Calculated properties

Calculations on triclinic ordered In0.5Al0.5Se (P-1) with DFT (LDA) yield an average electron effective mass of 0.27 m₀.

With DFT-r2SCAN, we obtain for the neutral Ti vacancy (site 3 of 3) in monoclinic Mg2HfTi3O10 (Cm) (48-atom cell, from the pure elements) an energy of formation of 14.81 eV.